Compound & Space group & Case & Method & Remark & Lowest optical phonon frequency at Γ (imaginary shown as negative) [cm⁻¹] \\
\hline
Li$_{2}$TaNbSe$_{6}$ & No. 83 & - & SevenNet-l3i5 (machine-learned potential) & - & -106.0 \\
GaAl5P3As3 & P3m1 & - & PET-OMat-S (machine-learned potential) & - & 48.25 \\
KLiTa$_{2}$O$_{6}$ & No. 160 & - & PBE & - & -236.2 \\
HfSSe & - & sheet, +0.5% biaxial strain in its plane & PET-MAD-S 1.6 (machine-learned potential) & - & 115.7 \\
Nb$_{2}$CN & No. 123 & - & PBEsol & - & 162.1 \\
Ru$_{5}$Co$_{3}$Ni$_{2}$ & No. 65 & - & MACE-MPA-0 (machine-learned potential) & - & 99.76 \\
WRe & Cmmm & +2% biaxial strain in the (100) plane, other dimensions held & r²SCAN & doubtful: differences from other cells or methods may come from unequal k-meshes, smearings or other settings & 85.47 \\
ScYGaN$_{3}$ & No. 15 & - & PBE & - & -235.8 \\
BN & No. 187 & ε$_{biax}$ = +3% in the (0001) plane & rev-vdW-DF2 & - & 58.79 \\
NiRuAl5 & R3m & - & PET-OMat-S (machine-learned potential) & - & 55.17 \\
rock-salt PbSe & Fm-3m & -1% biaxial strain in the (001) plane & r²SCAN & - & 25.50 \\
CaHfLi2Sn4 & P4/mmm & - & rev-vdW-DF2 & - & 49.84 \\